Within DFT-HSE06, a (10-10) film of PtAg5 (about 13 Å thick ({11-20} on the underlying hexagonal axes)) is found to have a calculated band gap of 0.00 eV.
An isolated sheet of AlTe was studied in HSE06@PBE, where its calculated band gap equals 2.53 eV.
A (010)-oriented surface of NbO5V (space group P2_1/m) (9.2 Å thick) was studied in DFT-HSE06, where its calculated band gap equals 3.12 eV.
Within DSH, Ca2MgTe2S (space group Immm) is found to have a calculated band gap of 3.19 eV.
Within HISS+SOC, BiIrS (space group Pca2_1) is found to have a calculated band gap of 1.48 eV.
BiSc4SeTe2 (space group I4/mmm) was studied in DFT (LDA), where its calculated band gap equals 0.00 eV.
The (010) surface of InAl3P4 (space group Cm) (5.9 Å film) was studied in HISS, where its calculated band gap equals 2.24 eV.
Within DFT-PBEsol, a (11-20)-oriented surface of AuPd2V (space group R3m) (6.9 Å thick) is found to have a calculated band gap of 0.00 eV.
The (110) surface of Ca4AuSnN2 (space group Amm2) (4.3 Å film) was studied in DFT-HSE06, where its calculated band gap equals 0.00 eV.
Within DFT-r2SCAN, CaY3Zr2N6 (space group C2/m) is found to have a calculated band gap of 0.00 eV.
LiAgHgBr4 (space group I-4) was studied in PBEsol0, where its calculated band gap equals 3.58 eV.
Pt3TeSe3S2 (space group Cm) was studied in rev-vdW-DF2, where its calculated band gap equals 0.00 eV.
Within WC, a (100)-oriented surface of BiMgRb (space group P4/nmm) (4.9 Å thick) is found to have a calculated band gap of 0.79 eV.
The (100) surface of FeIr2 (space group C2/m) (4.7 Å film) was studied in DFT-HSE06 (remark: not the ground state), where its calculated band gap equals 0.00 eV.
Within DFT-HSE06, a (010)-oriented surface of SbTi5 (space group Cmmm) (13.0 Å thick) is found to have a calculated band gap of 0.00 eV.
A (110)-oriented surface of AgAuZr2 (space group P4mm) (4.9 Å thick) was studied in BEEF-vdW, where its calculated band gap equals 0.00 eV.
Within DFT-HSE06, a (010)-oriented surface of ordered Ba0.5Ca0.5O (space group Pnma) (7.3 Å thick) is found to have a calculated band gap of 2.54 eV.
A (110)-oriented surface of Co3FeGa2 (space group P4/mmm) (6.0 Å thick) was studied in DFT-HSE06, where its calculated band gap equals 0.00 eV.
A (100)-oriented surface of CaMnOS (space group Cmc2_1) (5.6 Å thick) was studied in DFT-r2SCAN (remark: not the ground state), where its calculated band gap equals 1.15 eV.
Within HSE06+D3, an isolated sheet of HfPt2S6 (space group R-3) (N = 3 layers) is found to have a calculated band gap of 2.36 eV.
Ag3Co2Cu (space group P3m1) was studied in HSE12s, where its calculated band gap equals 0.00 eV.
Within DFT-PBEsol, the (11-20) surface of dhcp FeH (space group P63/mmc) (3.9 Å film) is found to have a calculated band gap of 0.00 eV.
Within DFT-r2SCAN, the (010) surface of BaSn2Te3 (space group P-1) (20.9 Å film) is found to have a calculated band gap of 0.69 eV.
Within DFT (LDA), a (10-10)-oriented surface of Sc3Si2Zn4 (space group P-62m) (11.1 Å thick) is found to have a calculated band gap of 0.00 eV.